Simulation summary

[HSEsol] GeSc2Te4(100) surface in #119, film 5.8 angstroms in thickness: calculated smallest direct gap = 1.801 eV
[DFT-PBEsol] strontium yttrium tantalate in #87: formation energy = -3.28 eV/atom
[DFT (r2SCAN)] LaY3Ag2 in #123, Ca replacing Y (CaY) (8-fold site), 1 in every 12 substituted: cell parameter a = 3.633 Å, c = 12.70 Å, mean dopant-site bond length (CN = 8) = 3.232 Å, ΔV/V (per-atom volumes) = 0.459 %
[r2SCAN+rVV10] VCrIr6 in #187, Co replacing Ir (Co(Ir)) (site 2 of 2), 1 in every 18 substituted: DOS within ~0.4 eV of E_F = 0.636 states/eV per atom
[hybrid DFT (HSE06)] SiO2 in P6322, Br substituting for O (site 1 of 2), 1 in 24: mean dopant-site bond length (CN = 2) = 2.438 Å, ΔV/V (per-atom volumes) = 2.111 %
[hybrid DFT (HSE06)] K2BaCuN6O12 in #69, neutral K vacancy (VK), 44-atom supercell, referenced to the pure elements (remark: doubtful: it includes the strain energy of another functional's geometry): E_form = 4.25 eV
[DFT-PBEsol] In3BN4 in P-43m, Si substituting for B, 1 in 8: DOS within ~0.4 eV of E_F = 0.100 states/eV per atom
[r2SCAN+rVV10] manganese disulfide in #164, 2D sheet, 3 monolayers: cleavage energy = 0.34 J/m^2
[DFT (LDA)] Zn5Se2Te3(100) surface in #44, film 4.2 angstroms in thickness: E_vac − E_VBM = 5.77 eV
[DFT (r2SCAN)] hexagonal BaTiO3 in P63/mmc, Ru substituting for Ti (site 1 of 2), 1 in 6: cell parameter a = 5.739 Å, c = 13.95 Å, mean dopant-site bond length (CN = 6) = 2.001 Å, ΔV/V (per-atom volumes) = 0.125 %
[HISS] YFeF6(001) surface in #225, film 8.2 angstroms in thickness: calculated energy band gap = 6.14 eV
[DFT (LDA)] Zr5MnSb2(101) surface in #140, film 12.2 angstroms in thickness: net magnetization = 0.06 μB/atom
[DFT (r2SCAN)] Ge2Si in #4, neutral Si vacancy (VSi) (site 1 of 2), periodic cell with 24 atoms: avg. 1NN radial relaxation around the defect (+ outward, − inward) = -0.018 Å, largest displacement magnitude among host-lattice atoms = 0.748 Å
[N12-SX] ScAgH4Cr2O10 in #2, neutral O vacancy (VO) (site 3 of 5), periodic cell with 36 atoms: calculated electronic gap between occupied and empty levels = 2.027 eV, net μ_spin per cell = 2 Bohr magnetons
[DFT (r2SCAN)] PtCu in #141: formation energy = -0.12 eV/atom
[hybrid DFT (HSE06)] TiNb2N3 in #187 (remark: doubtful: it includes the strain energy of another functional's geometry): formation energy = -1.35 eV/atom
[MACE-MPA-0 (machine-learned potential)] Fe6PdNi5 in #65: cell volume per atom = 11.8 Å³ per atom
[HISS] Tl2Cu2SnSe4(110) surface in #42, film 16.0 angstroms in thickness (remark: doubtful: the cells may differ in a second way, such as a distortion that only some of them made, so their differences needn't come from the stated change): calculated smallest direct gap = 1.758 eV
[DFT (r2SCAN)] Rb2Li2ThO4 in #12, N replacing O (NO) (4-fold site), 1 in every 16 substituted: net μ_spin per cell = 1 Bohr magnetons, maximum local spin moment = 0.688 Bohr magnetons
[DFT-PBEsol] In2TeS, 2D sheet (remark: doubtful): E_vac − E_VBM = 5.63 eV
[BEEF-vdW] Pb4SnSe4Te in #8 (remark: doubtful: it includes the strain energy of another functional's geometry): formation energy = -0.52 eV/atom
[PET-OMat-S (machine-learned potential)] CsLiI2 in #71 (remark: without LO-TO splitting): highest phonon wavenumber at q = 0 (without LO–TO splitting) = 302 1/cm
[LDA (VWN)] TiCo2NiSi2(010) surface in #11, film 7.3 angstroms in thickness (remark: doubtful: it includes the strain energy of another functional's geometry): surface formation energy = 2.74 J/m^2
[HISS] Hf4Sb2AsP in P-3m1, (11-20) surface, 3.8 Å film: calculated energy band gap = 0.00 eV
[r2SCAN+D3(BJ)] Cd2ZnTe3 in P1, Cu substituting for Zn (site 2 of 2), 1 in 4: calculated maximum gap around the Fermi energy = 1.192 eV, calculated electronic gap between occupied and empty levels = 0.000 eV
[DFT (r2SCAN)] Ga2PSb(110) surface in #122, film 8.2 angstroms in thickness: calculated energy band gap = 1.16 eV
[DFT-PBEsol] Mn22AuC6 in R3m (remark: doubtful): DOS within ~0.4 eV of E_F = 1.034 states/eV per atom, spin polarization P close to the Fermi level = 4.42 %, maximum local spin moment = 2.085 Bohr magnetons
[DFT (r2SCAN)] MgPtIn4(100) surface in #140, film 3.4 angstroms in thickness (remark: doubtful: it includes the strain energy of another functional's geometry): surface formation energy = 0.71 J/m^2
[DFT-PBEsol] HfPt4Ni3 in #12: maximum local spin moment = 0.413 Bohr magnetons
[rVV10] Mo3VSe3Te5 in P3m1: cell parameter a = 3.516 Å, c = 27.45 Å
[DFT (r2SCAN)] M'-type gadolinium tantalate(010) surface, film 16.4 angstroms in thickness (remark: doubtful: it includes the strain energy of another functional's geometry): surface formation energy = 0.79 J/m^2
[MS2] ScPt5Sb in #123 (remark: doubtful: the average over energy may be far from the value at the Fermi level itself, and can even change the other way): DOS within ~0.4 eV of E_F = 0.247 states/eV per atom